DFT results

Formula; Symmetry; Case; Method; Electronic density of states near the Fermi level (within about 0.2 eV) [states/eV per atom]
CaPd2GaGe; P4/nmm; (100) surface, 8.3 Å film; r²SCAN+rVV10+SOC; 0.521
tetragonal Co4AgAl5; P4/mmm; (110) slab, film thickness 8.0 Å; HISS; 0.232